First-principles data

thermal ALD of molybdenum on Mo(110) with MoF6 as the precursor and 1,3-cyclohexadiene as the co-reactant, doses: 10 Pa for 2 s then 100 Pa for 10 s, with 5 s purges, chd: 1,3-cyclohexadiene by a mean-field microkinetic model on rev-vdW-DF2 (worse than guessing on published processes) (remark: this model missed its lab check; no growth of Mo, with solid MoF3 favoured; that may be false, as this functional puts deposition too far uphill) -> net growth per cycle (GPC) of Mo at 300 °C 0.00 atoms/nm², net growth per cycle (GPC) of Mo at 400 °C 0.00 atoms/nm²